DFT results

HSE06 gives a (100) slab of AuAgF₄ in I4/mcm (2 F termination above AgAu, from the bulk band edges) an electron affinity of 5.53 eV.

HSE06 gives a (101̄7) slab of ordered MgSe₀.₅S₀.₅ in R3̄m (half a plane of Se termination above Mg, from the bulk band edges) an electron affinity of 3.07 eV.

r²SCAN gives a (100) slab of Al₂MgO₄ spinel (half a plane of Mg termination above 2 O, from the bulk band edges) an electron affinity of 0.58 eV.

r²SCAN gives a (101̄1) slab of MgCa₂O₃ in P3̄m1 (half a plane of Ca termination above O and Ca, from the bulk band edges) an electron affinity of -0.77 eV.